{"formula": "Sc2BiK3Se6", "sg": "C2/m", "xc": "r2SCAN+rVV10", "first-neighbor distance r(Sc–Se) [angstrom]": 2.75, "first-neighbor distance r(Bi–Se) [angstrom]": 2.91, "first-neighbor distance r(K–Se) [angstrom]": 3.16}
{"formula": "GaPd2Pr", "sg": "Pnma", "xc": "r2SCAN", "first-neighbor distance r(Pd–Ga) [angstrom]": 2.57, "first-neighbor distance r(Pr–Pd) [angstrom]": 3.08}
{"formula": "RuFeMnAs", "sg": "F-43m", "xc": "r2SCAN", "first-neighbor distance r(Fe–As) [angstrom]": 2.56, "first-neighbor distance r(Mn–Fe) [angstrom]": 2.56, "first-neighbor distance r(Mn–Ru) [angstrom]": 2.56}
{"formula": "Cu2PdSc2", "sg": "I4/mmm", "xc": "r2SCAN", "minimum Cu–Cu interatomic distance [angstrom]": 2.63, "first-neighbor distance r(Sc–Cu) [angstrom]": 2.67, "first-neighbor distance r(Sc–Pd) [angstrom]": 2.84}
{"formula": "BeFe2W", "sg": "Fm-3m", "xc": "r2SCAN", "first-neighbor distance r(Fe–Be) [angstrom]": 2.48, "first-neighbor distance r(W–Fe) [angstrom]": 2.48}
{"formula": "MgNb2Rh2", "sg": "P4/mbm", "xc": "r2SCAN", "first-neighbor distance r(Nb–Rh) [angstrom]": 2.65, "minimum Mg–Mg interatomic distance [angstrom]": 2.94}
{"formula": "GaAu6Mn2", "sg": "P4_2/mnm", "xc": "r2SCAN", "first-neighbor distance r(Au–Ga) [angstrom]": 2.66, "first-neighbor distance r(Mn–Au) [angstrom]": 2.78}
{"formula": "Cu2ZrIn", "sg": "Fm-3m", "xc": "r2SCAN", "first-neighbor distance r(Cu–In) [angstrom]": 2.77, "first-neighbor distance r(Cu–Zr) [angstrom]": 2.77}
{"formula": "Ni9TiAs2", "sg": "P4/mmm", "xc": "r2SCAN", "minimum Ni–Ni interatomic distance [angstrom]": 2.50, "first-neighbor distance r(Ni–As) [angstrom]": 2.51, "first-neighbor distance r(Ti–Ni) [angstrom]": 2.51}
{"formula": "Tl2FeHfO6", "sg": "R3", "xc": "r2SCAN+U", "first-neighbor distance r(Fe–O) [angstrom]": 1.98, "first-neighbor distance r(Hf–O) [angstrom]": 2.07, "first-neighbor distance r(Tl–O) [angstrom]": 2.20}
{"formula": "RuLi4O5", "sg": "C2/c", "xc": "r2SCAN", "first-neighbor distance r(Ru–O) [angstrom]": 1.79, "first-neighbor distance r(Li–O) [angstrom]": 1.93}
{"formula": "Bi2ZnTi8", "sg": "C2/m", "xc": "r2SCAN", "minimum Ti–Ti interatomic distance [angstrom]": 2.71, "first-neighbor distance r(Ti–Zn) [angstrom]": 2.80, "first-neighbor distance r(Ti–Bi) [angstrom]": 2.89}
{"formula": "In3RhCa3Ge2", "sg": "P-62m", "xc": "r2SCAN", "first-neighbor distance r(Rh–In) [angstrom]": 2.82, "first-neighbor distance r(In–Ge) [angstrom]": 2.84, "first-neighbor distance r(Ca–Rh) [angstrom]": 3.04}
{"formula": "CuZrSi", "sg": "I4/mmm", "xc": "r2SCAN", "first-neighbor distance r(Cu–Si) [angstrom]": 2.47, "first-neighbor distance r(Zr–Si) [angstrom]": 2.73}
{"formula": "Ba4As2O", "sg": "P2_1/m", "xc": "r2SCAN+rVV10", "first-neighbor distance r(Ba–O) [angstrom]": 2.40, "first-neighbor distance r(Ba–As) [angstrom]": 3.22}
{"formula": "Fe2NiSi", "sg": "P4/mmm", "xc": "r2SCAN", "minimum Fe–Fe interatomic distance [angstrom]": 2.43, "first-neighbor distance r(Ni–Si) [angstrom]": 2.43}
{"formula": "PuBiNa2O6", "sg": "R3", "xc": "r2SCAN", "first-neighbor distance r(Pu–O) [angstrom]": 2.00, "first-neighbor distance r(Bi–O) [angstrom]": 2.28, "first-neighbor distance r(Na–O) [angstrom]": 2.33}
{"formula": "Ni2PbRb3F9", "sg": "P-3m1", "xc": "r2SCAN+U", "first-neighbor distance r(Ni–F) [angstrom]": 1.99, "first-neighbor distance r(Pb–F) [angstrom]": 2.39, "first-neighbor distance r(Rb–F) [angstrom]": 2.93}
{"formula": "PtPdYCa", "sg": "F-43m", "xc": "r2SCAN", "first-neighbor distance r(Ca–Pt) [angstrom]": 3.01, "first-neighbor distance r(Y–Pd) [angstrom]": 3.01}
{"formula": "In3Zr", "sg": "I4/mmm", "xc": "r2SCAN", "minimum In–In interatomic distance [angstrom]": 3.06, "first-neighbor distance r(Zr–In) [angstrom]": 3.06}
{"formula": "Hg4BiS2Cl5", "sg": "P2_1", "xc": "r2SCAN+rVV10", "first-neighbor distance r(Hg–S) [angstrom]": 2.37, "first-neighbor distance r(Bi–Cl) [angstrom]": 2.65}
{"formula": "UCo4B", "sg": "P6/mmm", "xc": "r2SCAN", "first-neighbor distance r(Co–B) [angstrom]": 2.02, "minimum Co–Co interatomic distance [angstrom]": 2.44, "first-neighbor distance r(U–B) [angstrom]": 2.84, "first-neighbor distance r(U–Co) [angstrom]": 2.84}
{"formula": "potassium dihydrogen phosphate", "sg": "P-1", "xc": "r2SCAN", "first-neighbor distance r(H–O) [angstrom]": 1.00, "first-neighbor distance r(P–O) [angstrom]": 1.50, "first-neighbor distance r(K–O) [angstrom]": 2.67}
{"formula": "Cs2Cu(SeO4)2·4H2O", "sg": "P2_1/c", "xc": "r2SCAN", "first-neighbor distance r(H–O) [angstrom]": 0.98, "first-neighbor distance r(Se–O) [angstrom]": 1.64, "first-neighbor distance r(Cu–O) [angstrom]": 1.96, "first-neighbor distance r(Cs–O) [angstrom]": 3.19}